Calculated properties

According to hybrid DFT (HSE06), N substituting for O in free-standing monolayer SnO (remark: not checked against measurements) has a formation energy when neutral (from N2 gas and O2 gas) of 4.22 eV.
According to hybrid DFT (HSE06), Re substituting for Mo in free-standing monolayer MoSi2N4 (remark: depends on the cell's size; a hybrid suits the metal reservoir poorly; not checked against measurements) has a formation energy of the neutral defect relative to bulk hcp Re and bulk bcc Mo of 2.16 eV.
According to rev-vdW-DF2, a freestanding 2H-phase WSe2 monolayer with one W atom replaced by Ta under 2% in-plane biaxial tension (remark: a lower bound, as the guest's own compounds aren't counted; not checked against measurements) has an energy of formation when neutral, tungsten-rich, taking tantalum from its bcc crystal of -0.71 eV and an energy of formation when neutral, selenium-rich, taking tantalum from its bcc crystal of -2.16 eV.
At the hybrid DFT (HSE06) level, Au_S in free-standing monolayer 1T-HfS2 (remark: depends on the cell's size; not checked against measurements) shows a formation energy when neutral (from fcc Au and α-S) of 3.08 eV.
According to r²SCAN+rVV10, Ta on W's site beside an adatom of H in free-standing monolayer 2H-WS2 (remark: the same atoms are lower as another defect; not checked against measurements) has a formation energy when neutral (from bcc Ta, H2 gas and bcc W) of -0.27 eV.
At the r²SCAN+rVV10 level, Cl substituting for O in free-standing monolayer BiOCl (remark: the same atoms are lower as another defect; not checked against measurements) shows a formation energy when neutral (from Cl2 gas and O2 gas) of 3.76 eV.
At the r²SCAN+rVV10 level, Sb-for-Se substitution in a freestanding 2H-phase MoSe2 monolayer (remark: a lower bound, as the guest's own compounds aren't counted; not checked against measurements) shows a formation energy of the neutral defect (Mo-rich, Sb from solid Sb) of 1.15 eV and a formation energy of the neutral defect (Se-rich, Sb from solid Sb) of 2.17 eV.
According to r²SCAN+rVV10, the Se-adatom defect on free-standing monolayer GeSe in the puckered phase (remark: not checked against measurements) has an E_form of the neutral state, Se-rich limit (μ_Se = bulk Se) of 0.22 eV, a neutral-state formation energy at the Ge-rich chemical potential limit of 0.39 eV and a neutral-state formation energy at the Se-rich chemical potential limit of 0.22 eV.
According to hybrid DFT (HSE06), S-site NH2 substitutional in a freestanding trigonal-prismatic (2H) MoS2 monolayer (remark: a lower bound, as the guest's own compounds aren't counted; not checked against measurements) has a formation energy of the neutral defect under Mo-rich conditions, with N from N2 gas and H from H2 gas of -0.01 eV and a formation energy of the neutral defect under S-rich conditions, with N from N2 gas and H from H2 gas of 1.45 eV.
According to rev-vdW-DF2, Pd adatom on free-standing monolayer 2H-MoTe2 (remark: not checked against measurements) has a neutral defect formation energy referenced to fcc Pd of 1.49 eV.
At the hybrid DFT (HSE06) level, Pt_S in free-standing monolayer 1T-PtS2 (remark: depends on the cell's size; a hybrid suits the metal reservoir poorly; not checked against measurements) shows a formation energy when neutral (from fcc Pt and α-S) of 1.78 eV, a neutral-state formation energy at the Pt-rich chemical potential limit of 1.06 eV and a neutral-state formation energy at the S-rich chemical potential limit of 3.21 eV.
At the rev-vdW-DF2 level, Si_Sn in free-standing monolayer 1T-SnS2 (remark: a lower bound, as the guest's own compounds aren't counted; not checked against measurements) shows a neutral dopant formation energy in Sn-rich conditions with diamond-structure Si as the dopant reference of -0.09 eV and a neutral dopant formation energy in S-rich conditions with diamond-structure Si as the dopant reference of -1.20 eV.
At the r²SCAN+rVV10 level, a vacancy of B beside a vacancy of N in free-standing monolayer h-BN (remark: not checked against measurements) shows a formation energy when neutral (from α-B and N2 gas) of 11.82 eV, a neutral-state formation energy at the B-rich chemical potential limit of 9.13 eV and a neutral-state formation energy at the N-rich chemical potential limit of 9.13 eV.
According to rev-vdW-DF2, C replacing one S atom in isolated 1L pentagonal PdS2 (remark: not checked against measurements) has a formation energy when neutral (from graphite and α-S) of 2.49 eV.
At the rev-vdW-DF2 level, O on Se's site in free-standing monolayer 1T-SnSe2 (remark: a lower bound, as the guest's own compounds aren't counted; not checked against measurements) shows an E_f (q = 0, Sn-rich, μ_O from O2 gas) of -1.85 eV and an E_f (q = 0, Se-rich, μ_O from O2 gas) of -1.45 eV.
At the rev-vdW-DF2 level, As on Se's site in free-standing monolayer 1T-PtSe2 (remark: a lower bound, as the guest's own compounds aren't counted; not checked against measurements) shows a formation energy of the neutral defect (Pt-rich, As from solid As) of 0.52 eV and a formation energy of the neutral defect (Se-rich, As from solid As) of 0.96 eV.
At the rev-vdW-DF2 level, an adatom of Cl on free-standing monolayer SnSe (puckered) (remark: a carrier spreads over the cell; its spin or shape changed in this method; not checked against measurements) shows a formation energy of the neutral defect relative to gas-phase Cl2 of -1.12 eV.
At the r²SCAN+rVV10 level, interstitial Se inside the layer of free-standing Janus 2H-MoSSe monolayer (remark: the same atoms are lower as another defect; not checked against measurements) shows an E_form of the neutral state, Se-rich limit (μ_Se = bulk Se) of 6.22 eV.
At the r²SCAN+rVV10 level, the in-layer S interstitial defect in free-standing ML 1T-ZrS2 (remark: the same atoms are lower as another defect; depends on the cell's size; not checked against measurements) shows a neutral formation energy referenced to α-S of 3.25 eV, a neutral-state formation energy at the Zr-rich chemical potential limit of 5.85 eV and a neutral-state formation energy at the S-rich chemical potential limit of 3.25 eV.
According to rev-vdW-DF2, the O-adatom defect on free-standing monolayer SnS in the puckered phase (remark: not checked against measurements) has a formation energy of the neutral defect relative to gas-phase O2 of -0.90 eV.
According to rev-vdW-DF2, an interstitial atom of Cu sitting inside the free-standing InSe monolayer (remark: depends on the cell's size; the same atoms are lower as another defect; its spin or shape changed in this method; not checked against measurements) has a neutral defect formation energy referenced to fcc Cu of 1.46 eV.
At the rev-vdW-DF2 level, substrate-free 1L-GaSe with one adsorbed Ti atom (remark: the same atoms are lower as another defect; not checked against measurements) shows a formation energy in the 0 charge state from hcp Ti of 1.95 eV.
According to hybrid DFT (HSE06), a vacancy of Pd in free-standing monolayer PdSe2 (pentagonal) (remark: a hybrid suits the metal reservoir poorly; not checked against measurements) has a neutral defect formation energy referenced to fcc Pd of 2.98 eV, a neutral-state formation energy at the Se-rich chemical potential limit of 1.67 eV and a neutral-state formation energy at the Pd-rich chemical potential limit of 2.98 eV.
At the hybrid DFT (HSE06) level, Zn substituting for Ga in free-standing monolayer GaS (remark: not checked against measurements) shows a formation energy when neutral (from hcp Zn and solid Ga) of 1.03 eV.